Tl<sub>3</sub>Al<sub>3</sub>P<sub>3</sub>SbAs<sub>2</sub> [#157], under an applied pressure of 8 GPa; B3LYP; calculated energy band gap: 1.56 eV
δ-AuSn [#194]; GGA-PBE; min. optical phonon freq. at Γ (imag. as negative): 48.30 cm^-1
MoSSe [#187], under +2.25% shear between [11-20] and [1-100]; PBE+D3(BJ); min. optical phonon freq. at Γ (imag. as negative): 32.77 cm^-1
NiAg<sub>7</sub> [#65]; EAM (force field) (remark: without LO-TO splitting); top zone-centre optical mode: 192 cm^-1